Simulation summary

Calculations on an Al atom (bonded to 3 Cl, and to O of the surface) of intact adsorbed AlCl3 on amorphous Al2O3 surface with OH at an areal density of 7.2 nm⁻² (coverage 0.90 per nm²) with HSE06 ΔSCF on r²SCAN+rVV10 geometries (remark: its lab check passed, but had no case like this; one small patch, and a learned potential made the glass; the surface is metastable, as it has a lower form; its calibration, in a metal, may not carry over; a bond of the surface opens) yield an EB(Al 2p3/2) (adsorbate-free surface E_vac = 0, calibrated to one experimental line) of 79.99 eV.